{"formula": "CH3C(O)NCH* → CH3C(O)NC* + H* on Ru(10-15)", "xc": "harmonic transition-state theory on RPBE//rev-vdW-DF2", "log10 of the forward rate constant in s⁻¹ at 200 °C": 9.8, "log10 of the forward rate constant in s⁻¹ at 300 °C": 10.5, "log10 of the forward rate constant in s⁻¹ at 400 °C": 10.9, "log10 of the reverse rate constant in s⁻¹ at 300 °C, per site at unit coverages": 6.7}
{"formula": "amorphous Ta2O5 surface with an OH density of 4.7 nm⁻²", "case": "reaction HfCp(NMe2)3 → Hf(C5H5)(NMe2)2* + NMe2* (HfCp(NMe2)3 = (cyclopentadienyl)tris(dimethylamido)hafnium), supercell area 1.27 nm², p_gas = 10 Pa", "xc": "transition-state theory on HSE06-D3(BJ)//r2SCAN+rVV10", "remark": "r2SCAN+rVV10 missed its lab check on sticking probabilities; one patch of a glass that a learned potential made; the product can fall back, so it assumes a further step that takes 1 s; the slab has a lower form; with estimated vibrations", "base-10 logarithm of the per-site net rate in s⁻¹ at 150 °C, assuming no competing reactions": 1.1, "base-10 logarithm of the per-site net rate in s⁻¹ at 250 °C, assuming no competing reactions": 0.8, "base-10 logarithm of the per-site net rate in s⁻¹ at 350 °C, assuming no competing reactions": -1.5, "base-10 logarithm of the per-site net rate in s⁻¹ at 450 °C, assuming no competing reactions": -3.8}
{"formula": "amorphous mixed oxide of indium, gallium and zinc in the atomic proportions 1:3:6", "case": "Ga atom (with a share of the trapped electrons; neighbours O at 1.86, 1.89 and 1.97 Å; nearest metal Ga at 2.58 Å; 1.31 Å from the defect) at an O vacancy (charge 0; the missing O was bonded to 2 Ga and 1 Zn; nearest metals Ga at 1.3 Å, Ga at 1.3 Å, Zn at 3.0 Å, Zn at 3.0 Å and Zn at 3.5 Å)", "xc": "HSE06 on r2SCAN geometries", "remark": "such values missed their lab check; a learned potential made the glass; includes a lasting rearrangement of the glass", "nuclear quadrupole coupling constant C_Q of ⁷¹Ga [MHz]": 18.3, "η (EFG)": 0.50}
{"formula": "amorphous InGaZnO4 with a low mass density of 4.75 g cm⁻³", "case": "Zn atom (neighbours O at 1.88, 1.91 and 1.96 Å; H at 1.57 Å; nearest metal Ga at 2.86 Å; 1.57 Å from the defect) at interstitial H (charge 0; as H on metal; nearest metals Zn at 1.6 Å, Ga at 3.5 Å, Ga at 4.1 Å, Ga at 4.2 Å and In at 4.4 Å)", "xc": "HSE06 on r2SCAN geometries", "remark": "a learned potential made the glass; the isotropic part lacks core polarization; this form is never the stable one in HSE06", "A_iso(⁶⁷Zn) [MHz]": -74.0, "principal ⁶⁷Zn hyperfine coupling constant of smallest magnitude [MHz]": -47.0, "principal ⁶⁷Zn hyperfine coupling constant of intermediate magnitude [MHz]": -69.0, "largest-magnitude principal value of the ⁶⁷Zn hyperfine tensor [MHz]": -107}
{"formula": "C2H5* fragmentation step giving CH3* + CH2* on an Rh(211) slab", "xc": "RPBE//rev-vdW-DF2", "remark": "not checked against measurements", "ΔE of reaction with adsorbates at infinite separation [eV]": 0.01}
{"formula": "isolated Se⁰–Ba⁰ atom pair", "case": "lowest-energy electronic solution found, vs. two non-interacting atoms", "xc": "scalar-relativistic LDA", "remark": "not checked against measurements", "pair potential V(r) at r = 0.7 Å [eV]": 912.5, "pair potential V(r) at r = 0.8 Å [eV]": 550.8, "pair potential V(r) at r = 0.9 Å [eV]": 345.7, "pair potential V(r) at r = 1 Å [eV]": 226.7, "pair potential V(r) at r = 1.1 Å [eV]": 152.8, "pair potential V(r) at r = 1.2 Å [eV]": 104.2}
{"formula": "2×1-reconstructed Si(001) with all other surface sites terminated by Cl", "case": "reaction CH3* + H* → CH4(g) (recombinative desorption) at the two atoms of one dimer (Si-CH3 and Si-H), cell area 2.36 nm²", "xc": "HSE06-D3(BJ)//r2SCAN+rVV10", "remark": "its k-points omit Γ, so the gap may be too wide; the reference surface relaxed to a lower form", "slab LUMO energy relative to vacuum after the reaction step (any gaseous product removed) [eV]": -4.75}
{"formula": "gaseous NbO(OMe)", "case": "name: methoxooxoniobium", "xc": "binary-encounter-Bethe (BEB) theory on Hartree-Fock orbitals with an ωB97M-V threshold", "remark": "not checked against measurements; Hartree-Fock's electronic state may differ from DFT's", "total cross section for ionization by electron impact at 50 eV [Å²]": 9.52, "total cross section for ionization by electron impact at 70 eV [Å²]": 10.2, "total cross section for ionization by electron impact at 100 eV [Å²]": 10.2, "total cross section for ionization by electron impact at 200 eV [Å²]": 8.40, "total cross section for ionization by electron impact at 500 eV [Å²]": 5.10, "total cross section for ionization by electron impact at 1000 eV [Å²]": 3.13}
{"formula": "Fe_4 cluster on the clean m-HfO2(-111) surface", "case": "lowest-energy geometry found, no chemical reaction with the support", "xc": "rev-vdW-DF2", "remark": "the same calculation in r2SCAN+rVV10 missed its lab check; rests on an intact structure that is metastable against reacting with the surface", "per-atom dissociation energy of the supported cluster into isolated adatoms [eV]": 1.39, "E_(N−1) + E1 − EN (adsorbed clusters and isolated adatom) [eV]": 2.03}
{"formula": "alpha-quartz O2Si", "sg": "P3_221, No. 154", "case": "O self-interstitial (O_{i}), ground-state structure at each charge state q", "xc": "hybrid DFT (HSE06)", "remark": "not checked against measurements", "P_min (q = -2, EF at VBM), lowest principal value of the elastic dipole tensor Pij (P > 0 for expansion) [eV]": -1.3, "intermediate principal value of the elastic dipole tensor (positive = expansive) for charge state -2, Fermi level at the VBM [eV]": 7.6, "P_max(q = -2, EF = E_VBM), largest eigenvalue of the elastic dipole tensor (positive = expansion) [eV]": 8.5}
{"formula": "bare W(110)", "case": "tetrakis(tert-butoxo)hafnium adsorbed, 1.48 nm² cell", "xc": "RPBE//r2SCAN+rVV10", "remark": "not checked against measurements", "molecular adsorption energy, E(surface + molecule) − E(surface) − E(molecule) [eV]": 1.72}
{"formula": "gaseous SnHEt", "case": "name: ethylhydridotin", "xc": "B2GP-PLYP-D3(BJ)//ωB97X-D3(BJ)", "remark": "not checked against measurements", "IP_vert [eV]": 8.20, "adiabatic ionisation energy [eV]": 7.84, "vertical electron affinity [eV]": 0.86, "adiabatic EA [eV]": 0.94, "vertical detachment energy of the anion [eV]": 0.95}
{"formula": "(001) facet of monoclinic ZrO2 (space group P21/c)", "case": "with water at a chemical potential of -1.0 eV from a free molecule's energy at 0 K, lowest termination found", "xc": "r2SCAN+rVV10", "remark": "not checked against measurements", "water coverage [H2O per nm²]": 7.4}
{"formula": "otherwise clean Al0.5Ga0.5N(10-10) surface", "case": "reaction NH3(g) + CH3* → NH2* + CH4(g) (exchange with a surface group; the molecule's H atom bonds to the surface group's C atom, and the rest of the molecule stays on the surface) at a surface Ga atom, H* on an N next to the site, 1.27 nm² cell", "xc": "RPBE//r2SCAN+rVV10", "remark": "not checked against measurements; a higher saddle may lie on the way; one random arrangement of the alloy; the barrier may be largely the molecule's release from another site; the saddle covers only a later part of the step", "surface reaction barrier from the adsorbed reactant, E_act [eV]": 1.53, "apparent activation energy (TS relative to the separated reactants) [eV]": 0.50, "barrier for the back reaction of the adsorbed products [eV]": 0.76}
{"formula": "isolated Kr⁰–Nb⁰ atom pair", "case": "different orbitals for different spins, lowest state found", "xc": "scalar-relativistic MP2", "remark": "unlike r2SCAN's", "Nα − Nβ at R = 0.6 Å": 1, "Nα − Nβ at R = 0.7 Å": 1, "Nα − Nβ at R = 1 Å": 1, "Nα − Nβ at R = 1.6 Å": 3}
{"formula": "Ruddlesden-Popper Sr3Ti2O7 with 2 La for Sr and 2 Sc for Ti in 2 formula units", "case": "lowest arrangement found, stress-free, space group P-1, the ideal Ruddlesden-Popper cell's axes a ≤ b, single domain at 0 K and fixed strain", "xc": "DFT-PBEsol", "remark": "the same calculation in r2SCAN+rVV10 missed its lab check", "smallest eigenvalue of the static dielectric tensor": 29.0, "intermediate principal component of the diagonalized static dielectric tensor": 33.6, "static dielectric constant κ along the highest-permittivity principal axis": 43.3}
{"formula": "t-HfO2:Dy (P42/nmc) with 12.5% Dy on the cation sublattice and 3.12% charge-compensating V_O on the O sublattice", "case": "fully relaxed, single Hf28Dy4O62 SQS", "xc": "HSE06 on r2SCAN+rVV10 geometries", "remark": "not checked against measurements; the tetragonal cell is distorted, and is tetragonal only on average; 4f levels left out", "energy of the highest filled state with respect to the polar Pca2_1 phase's, with the anions as the alignment reference [eV]": 0.02, "CBM relative to the polar Pca21 phase's CBM, anion-aligned [eV]": 0.62}
{"formula": "amorphous In-Ga-O with In:Ga = 2:1", "case": "O atom (bonded to 3 In and 1 Ga; 3.92 Å from the defect) at an O vacancy (charge +2; the missing O was bonded to 3 In and 1 Ga; nearest metals In at 2.1 Å, Ga at 2.1 Å, In at 2.4 Å, In at 2.7 Å and Ga at 3.1 Å)", "xc": "LAK on r2SCAN geometries", "remark": "such values missed their lab check; a learned potential made the glass", "¹⁷O quadrupole coupling C_Q (eQV_zz/h) [MHz]": -1.28}
{"formula": "rutile TiO2 supercell (16 formula units) containing 1 oxygen vacancy and 1 Zn substituting for Ti", "case": "minimum-energy arrangement among those tried, cell and ions relaxed to zero stress, Cm, a ≤ b along the undistorted rutile axes, single-domain state, fixed cell, 0 K", "xc": "DFT-PBEsol", "remark": "the same calculation in r2SCAN+rVV10 missed its lab check; the cell is polar, so this may be a frozen ferroelectric's response; undoped rutile TiO2 comes out much too soft", "smallest eigenvalue of the static dielectric tensor": 128, "intermediate principal component of the diagonalized static dielectric tensor": 152, "static dielectric constant κ along the highest-permittivity principal axis": 365}
{"formula": "the gas-phase dissociative electron attachment e⁻ + ZrF2(NMe2) → ZrF2 + NMe2⁻", "xc": "B2GP-PLYP-D3(BJ)//ωB97X-D3(BJ)", "remark": "not checked against measurements; a ground state's spin is unsure", "0 K thermochemical limit for the reaction [eV]": 3.79}
{"formula": "gaseous SiMe3F", "xc": "PBE0-D3(BJ)", "Si-C bond length (central atom to ligand) [Å]": 1.860, "Si-F bond length (central atom to ligand) [Å]": 1.615, "intrinsic atomic orbital partial charge on the central silicon [e]": 1.48, "q(Si) of the central atom from Bader analysis [e]": 2.98}
{"formula": "isolated P⁰–Ag⁰ atom pair", "case": "lowest-lying state found, central collision (b = 0), energy in the centre-of-mass frame", "xc": "scalar-relativistic ωB97M-V", "remark": "not checked against measurements", "closest-approach distance at 1 eV [Å]": 1.800, "closest-approach distance at 3 eV [Å]": 1.692, "closest-approach distance at 10 eV [Å]": 1.497, "closest-approach distance at 30 eV [Å]": 1.267, "closest-approach distance at 100 eV [Å]": 1.009, "closest-approach distance at 300 eV [Å]": 0.789}
{"formula": "gas-phase reaction SiCl2(PMe3) → SiCl2 + PMe3", "xc": "a collision-limit estimate on PBE0-D3(BJ)", "remark": "not checked against measurements", "maximum possible log10 k∞ at 200 °C, k∞ in s⁻¹": 4.3, "maximum possible log10 k∞ at 300 °C, k∞ in s⁻¹": 6.7, "maximum possible log10 k∞ at 400 °C, k∞ in s⁻¹": 8.3}
{"formula": "the gas-phase reaction SiMe2Cl2 + NH3 → SiMeCl2(NH2) + CH4", "xc": "ωB97M(2)//PBE0-D3(BJ)", "enthalpy of reaction at 298 K [kJ/mol]": -58.6}
{"formula": "wurtzite GaN doped with 29.2% Sc on the cation sites", "case": "fully relaxed, single Ga34Sc14N48 SQS, single domain", "xc": "DFT (LDA)", "remark": "not checked against measurements", "elastic stiffness coefficient c11 (Voigt notation) [GPa]": 296, "elastic stiffness coefficient c12 (Voigt notation) [GPa]": 147, "elastic stiffness coefficient c13 (Voigt notation) [GPa]": 128, "elastic stiffness coefficient c33 (Voigt notation) [GPa]": 256, "elastic stiffness coefficient c44 (Voigt notation) [GPa]": 77}
{"formula": "reaction Ni(tmeda)Cl2* → Ni(tmeda)Cl* + Cl* on Ni-terminated δ-Ni2Si(100) (axes b < a < c)", "case": "tmeda: tetramethylethylenediamine", "xc": "optB88-vdW//rev-vdW-DF2", "remark": "the same calculation in rev-vdW-DF2 missed its lab check", "forward activation barrier from the adsorbed reactant [eV]": 0.28, "transition-state energy relative to the gas-phase reactant [eV]": -2.41}
{"formula": "wurtzite ZnO", "sg": "P63mc", "case": "vacancy of O next to a vacancy of O, charge +2, atom: Zn with 2 O at 1.95 to 1.96 Å and 3 Zn at 2.63 to 2.74 Å, 1.5 Å from the defect", "xc": "r2SCAN ΔSCF", "remark": "such values missed their lab check, which had only other elements", "Zn 2p core-level binding energy shift from the defect-free crystal [eV]": 1.82, "initial-state component of the zinc 2p XPS chemical shift, referenced to the defect-free host [eV]": 2.68, "final-state term of the Zn 2p CLS (referenced to the defect-free bulk) [eV]": -0.86}
{"formula": "Si substituting for Ni at the coincidence interface of NiAl(110) with Si-terminated 3C-SiC(111)", "case": "most stable site, one solute atom per 1.16 nm², matched at 10:14 surface cells, rotated by 10.9°, SiC strained by 1.4% and -0.6%", "xc": "DFT (r2SCAN)", "remark": "an idealized interface, with no sites tried inside the SiC", "shortest Si–Si interatomic distance involving the solute [Å]": 2.38, "shortest Si-Al distance from the solute [Å]": 2.57, "shortest Si-Ni distance from the solute [Å]": 2.70, "shortest Si-C distance from the solute [Å]": 3.26, "Bader charge of the Si solute [e]": -1.43, "μ_Hirshfeld(Si solute) [μB]": 0.00}
{"formula": "wurtzite-structure GaN containing 16.7 at.% beryllium and 16.7 at.% titanium relative to total cations", "case": "fully relaxed, single Ga32Be8Ti8N48 SQS", "xc": "r2SCAN+rVV10", "remark": "not checked against measurements", "squared thickness-mode coupling factor k_t² [%]": 3.6}
{"formula": "amorphous mixed oxide of indium, gallium and zinc in the atomic proportions 4:1:1", "case": "O atom (neighbours Ga at 1.82 Å (which has 4 O), Zn at 2.07 Å (5 O), In at 2.10 Å (6 O); 2.65 Å from the defect) at interstitial H (charge -1; as H on metal; nearest metals In at 1.7 Å, In at 2.1 Å, In at 3.1 Å, Ga at 3.2 Å and Ga at 3.4 Å)", "xc": "LAK ΔSCF on r2SCAN geometries", "remark": "not checked against measurements; a learned potential made the glass; usually not the lowest form at this charge; without the cell's charged background, about 0.2 eV higher per unit of positive charge", "O 1s XPS binding energy shift vs. the mean over O atoms in the defect-free film [eV]": -0.20}
{"formula": "wurtzite GaN", "sg": "P63mc", "case": "Sc on Ga's site next to a vacancy of N, net spin 0 μB at charge +3 and 1 μB at charge +2, in a metastable form at charge +2", "xc": "DD-r2SCAN", "remark": "the pair isn't bound at some charges", "total mass-weighted distortion ΔQ (+3/+2) [amu^½ Å]": 6.16, "maximum ionic displacement between the +3 and +2 charge states [Å]": 0.75}
{"formula": "AlNi", "sg": "Pm-3m, No. 221", "case": "vacancy-mediated Fe diffusion, occupying the Ni lattice site, associated with a missing Ni atom", "xc": "optB86b-vdW on r2SCAN geometries", "m_Fe, lowest-energy state [μB]": 0.48}